Within r2SCAN+D3(BJ), orthorhombic Mo3S6Se2W [#44] is found to have a longest S bond length in the first coordination shell of 2.409 Å.
Within DFT-PBEsol, cubic GeLiRhZr [#216] is found to have a bulk modulus of 148 GPa.
Ruddlesden-Popper Ba2O4Zr [#139] was studied in PET-OMAD-S (machine-learned potential), where its bulk modulus equals 110 GPa.
trigonal S7SeSn2Zr2 [#156] was studied in PET-OMAD-S+D3(BJ) (machine-learned potential), where its isotropic shear modulus μ (Hill approximation) equals 28.91 GPa, its E_Hill equals 71.78 GPa, its elastic modulus C11 equals 132.6 GPa, its elastic modulus C12 equals 34.88 GPa, its elastic modulus C13 equals 18.08 GPa and its elastic modulus C33 equals 53.96 GPa.
Within PET-OMAD-S (machine-learned potential), rhombohedral Hg2Mg2S3Se [#160] is found to have an elastic modulus C44 of 11.87 GPa, a VRH Poisson's ratio of 0.381, a longitudinal wave speed cL in a polycrystal of 3.718 km s⁻¹, a transverse elastic wave velocity in the polycrystal of 1.630 km s⁻¹ and an elastic Debye temperature θD of 187.9 K.
Within G0W0+BSE, CSe2 [Cmce] (at 0.5 GPa) is found to have an Eb (lowest direct exciton) of 1.562 eV.
Mg2HgSe2Te [Cmc21] was studied in DFT-r2SCAN, where its enthalpy of formation equals -1.0 eV atom⁻¹.
Within DFT-r2SCAN, tetragonal CdF6Hf [#123] ((001) biaxial strain, ε = -0.75%) is found to have a real refractive index (193 nm) of 1.619 and a k (193 nm) of 0.150.
C6H5IN2 [P-1] (at 4 GPa) was studied in r2SCAN+D3(BJ), where its volume per atom equals 11 Å^3/atom.
Within DD-RSH-CAM+SOC, triclinic C22H12Te4 [#2] is found to have a theoretical Eg (direct) of 2.101 eV.
tetragonal CdIn4Pd [#123] was studied in DFT-PBEsol, where its density of states within about 0.2 eV of the Fermi energy equals 0.353 states/eV per atom.
Within PET-OMat-S (machine-learned potential), NbVN2 [Pmm2] is found to have a total-energy difference E − E(ordered Imm2) of 18.27 meV per atom.